First-principles data

With r²SCAN, we obtain for Fe2Co3Al [P-3m1] a mass density of 7.68 g/cm^3, an energy above the lowest-energy combination of other phases of -1 meV/atom, a cohesive energy of 4.85 eV atom⁻¹ and a DOS(EF) of 0.15 per eV per atom. With r²SCAN, we obtain for ZrReSi [P-62m] a mass density of 10.57 g/cm^3, an energy above the lowest-energy combination of other phases of -155 meV/atom, a cohesive energy of 6.74 eV atom⁻¹ and a DOS(EF) of 0.24 per eV per atom.